DFT results

nickel aluminum silicide (Ni6AlSi) (space group No. 225) | DFT (r2SCAN) | rigidity modulus 108 GPa | E 279 GPa
TeS2 (space group Ama2) | r²SCAN+rVV10 | rigidity modulus 6 GPa | E 17 GPa
yttrium titanium nitride (YTi4N6) (space group No. 63) | DFT (r2SCAN) | rigidity modulus 159 GPa | E 391 GPa
AlNO2Si (space group No. 9) | DFT (r2SCAN) | rigidity modulus 94 GPa | E 229 GPa